DFT results

SrCsI$_3$ (Pm$\bar{3}$m) by DFT (PBE) (remark: doubtful) -> hole effective mass (harmonic mean over directions) 1.304 mₑ